r2SCAN+SOC + Boltzmann transport with a constant mean free path predicts that hexagonal YAuIn in P6̄2m (r²SCAN geometry) (remark: the same calculation in r2SCAN missed its lab check; so anisotropic that a polycrystal's value can lie far from the mean) has a weak-field ordinary Hall coefficient at 295 K with the magnetic field along the a axis of 3.30 ×10⁻¹⁰ m³/C, a low-field ordinary Hall coefficient R_H at 295 K for B ∥ c of 52.9 ×10⁻¹⁰ m³/C and an orientationally averaged weak-field ordinary Hall coefficient at 295 K of 19.8 ×10⁻¹⁰ m³/C.